Calculated properties

* Mg-Rh-Au-Cu compound Mg4Rh2AuCu in R-3m, neutral copper vacancy defect, 32-atom cell, from the pure elements: r2SCAN E_f 0.50 eV
* cadmium tin tungsten oxide Cd3Sn3WO12 in R3, neutral cadmium vacancy defect, 38-atom cell, from the pure elements: HSE06 E_f 5.35 eV